First-principles data

When Ca2AgY (No. 99) is calculated with r²SCAN (remark: doubtful), the resistivity times mean free path, ρλ (along c) is 13.28 10⁻¹⁶ Ω m². We ran GGA-PBEsol on Sr2Si3Al (No. 187) and found that its resistivity times mean free path, ρλ (along c) is 37.46 10⁻¹⁶ Ω m², its Poisson's ratio (Hill average) is 0.234, its longitudinal speed of sound in a polycrystal is 5.436 km/s, its transverse speed of sound in a polycrystal is 3.204 km/s and its elastic Debye temperature is 371.2 K. When Ga3SbTe2 (No. 164) is calculated with GGA-PBEsol, the resistivity times mean free path, ρλ (along c) is 13.15 10⁻¹⁶ Ω m². When 4H-Au (No. 194) (started as P63/mmc) is calculated with GGA-PBEsol, the resistivity times mean free path, ρλ (along c) is 9.103 10⁻¹⁶ Ω m². We ran r²SCAN on La2CuO2 (No. 139) (on the lattice of La2ZnO2) and found that its resistivity times mean free path, ρλ (along c) is 1034 10⁻¹⁶ Ω m². We ran r²SCAN on Ba2SrCaAg (No. 123) and found that its resistivity times mean free path, ρλ (along c) is 39.10 10⁻¹⁶ Ω m². When Zr3Cu (No. 123) is calculated with GGA-PBEsol, the resistivity times mean free path, ρλ (along c) is 19.22 10⁻¹⁶ Ω m². We ran r²SCAN on MgSc3Ru2 (P4/mmm) and found that its resistivity times mean free path, ρλ (along c) is 11.69 10⁻¹⁶ Ω m².